{"compound": "TaSi2CGe2", "space_group": "Cm", "method": "PET-OMAD-S (machine-learned potential)", "arithmetic mean of the Voigt and Reuss shear moduli [GPa]": 30.91, "E_VRH [GPa]": 85.02, "VRH Poisson's ratio": 0.375, "isotropic aggregate VP [km/s]": 4.889, "polycrystalline shear wave velocity [km/s]": 2.184, "θD from elastic constants [K]": 286.2}